formula	space group	theory	result
TiRu3Al2	Cmmm	PET-OMat-S (machine-learned potential)	G_VRH 93.48 GPa; E_VRH 242.4 GPa; ν (Hill average) 0.296; longitudinal sound velocity vl (polycrystalline) 6.335 km/s; polycrystalline shear wave velocity 3.408 km/s; Debye temperature (elastic) 470.8 K
CuPdSc	Cmcm	N12	cell volume per atom 16 Å³ per atom